First-principles data

- TiN(111) with 1 ML NH on the next N sites and adsorbed NH3, molecularly adsorbed at 1.08 per nm²: rev-vdW-DF2 (remark: not checked against measurements; an idealized termination) E_ad (negative values indicate attraction to the surface) -0.20 eV
- an isolated pair of neutral Na and Tc atoms, lowest electronic state found: scalar-relativistic r2SCAN highest occupied orbital eigenvalue ε_H at 1.1 Å -3.98 eV, highest occupied orbital eigenvalue ε_H at 1.2 Å -3.44 eV, highest occupied orbital eigenvalue ε_H at 1.3 Å -3.51 eV, highest occupied orbital eigenvalue ε_H at 1.4 Å -3.73 eV, highest occupied orbital eigenvalue ε_H at 1.5 Å -3.87 eV, highest occupied orbital eigenvalue ε_H at 1.6 Å -3.84 eV
- an isolated pair of neutral Tl and Bi atoms, lowest electronic state found, classical scattering by the repulsive part of the potential, by centre-of-mass energy: scalar-relativistic CCSD(T) (remark: not checked against measurements) diffusion cross section at 100 eV 6.34 Å², diffusion cross section at 300 eV 4.29 Å²
- Mo(CH3C(CH2)(CH3)N)(ads) on Mo(111): rev-vdW-DF2 Bader charge on the adsorbate (net) -0.90 e, ΔΦ_ads at an area of 1.2 nm² per adsorbate -0.40 eV, highest harmonic wavenumber of the adsorbate 3011 cm^-1
- Ga2O3 with an amorphous structure, O atom (bonded to 3 Ga; 3.43 Å from the defect) at an O vacancy (charge +2; the missing O was bonded to 3 Ga; nearest metals Ga at 2.6 Å, Ga at 2.8 Å, Ga at 2.8 Å, Ga at 3.0 Å and Ga at 3.2 Å): r2SCAN meta-GGA (remark: not checked against measurements; a learned potential made the glass; without the cell's charged background, about 0.2 eV higher per unit of positive charge; with the core hole its sign may differ) O 1s binding energy shift in the initial-state approximation, relative to the O mean in the pristine film 0.82 eV, ΔE_B(O 1s, initial state) with respect to the same site in the defect-free cell 0.08 eV
- wurtzite BeO (P63mc, #186), substitutional Mo on the Be site, μ_i = μ_i(pure element) for every species: HSE06 hybrid DFT (remark: a hybrid suits this metal reservoir poorly; not checked against measurements) ΔH_f (E_F = E_VBM + E_g/2) 8.80 eV, stable charge state q at midgap E_F 1 e, E_form at the VBM (q = +4) -1.34 eV, E_form at the VBM (q = +3) -1.05 eV, E_form at the VBM (q = +2) 0.15 eV, E_form at the VBM (q = +1) 4.02 eV
- surface of dried amorphous SiO2, with exposed Si atoms under strain and 1.4 free OH per square nanometre, C atom (bonded to 2 H and 2 C; one of 2 alike) of intact adsorbed BuNH2, adsorbate coverage of 0.69 per nm²: PBEsol ΔSCF on r2SCAN+rVV10 geometries (remark: its lab check passed, but had no case like this; one small patch, and a learned potential made the glass; the surface is metastable, as it has a lower form) E_B(C 1s) (adsorbate-free surface E_vac = 0, calibrated to one experimental line) 290.85 eV
- sinoite (Si2N2O), O vacancy, charge -1, spin 1/2, about C1 symmetry, nucleus: Si with 3 N at 1.79 to 1.83 Å and 1 Si at 2.38 Å, 2.38 Å from the atom with the most spin: HSE06 hybrid DFT site spin magnetisation (Voronoi-cell integration) 0.262 electrons, local s-channel spin population (PAW-sphere projection) 0.001 electrons, N_p↑ − N_p↓ in the atom's PAW sphere 0.046 electrons, d-projected spin magnetization within the atom's PAW sphere 0.028 electrons
- CsCl-type ScAg, orientation-averaged, single crystal, diffuse surface scattering (p = 0): r2SCAN + a Boltzmann size-effect model (remark: not checked against measurements; its bulk resistivity comes from a calculation that missed its lab check) electrical resistivity at T = 295 K for a square cross-section interconnect line with 5 nm width 39.2 μΩ cm, electrical resistivity at T = 295 K for a square cross-section interconnect line with 10 nm width 28.6 μΩ cm, electrical resistivity at T = 295 K for a square cross-section interconnect line with 20 nm width 23.6 μΩ cm, electrical resistivity at T = 295 K for a square cross-section interconnect line with 50 nm width 20.8 μΩ cm
- the gas-phase reaction Cd(OiPr)2 → Cd(OiPr) + OiPr: CCSD(T)//PBE0-D3(BJ) (remark: not checked against measurements) DH_298 (bond dissociation enthalpy) 300.3 kJ mol⁻¹
- the reaction Ru(acac)(CO)* → Ru(acac)* + CO* on Ru(0001), acac: acetylacetonate: harmonic transition-state theory on optB88-vdW//rev-vdW-DF2 (remark: the same calculation in rev-vdW-DF2 missed its lab check on barriers) log10(k_f/s⁻¹) at 200 °C 9.5, log10(k_f/s⁻¹) at 300 °C 9.9, log10(k_f/s⁻¹) at 400 °C 10.2, log10 of the reverse rate constant in s⁻¹ at 300 °C, per site at unit coverages 10.3
- In-doped wurtzite AlN (25% of cations replaced), dopants in full columns along [0001], no external stress, supercell composition Al36In12N48, one polar domain: r2SCAN+rVV10 clamped-ion piezoelectric coefficient e33 -0.54 C/m², internal-strain term of e33 1.93 C/m², unrelaxed-ion elastic constant C33 437 GPa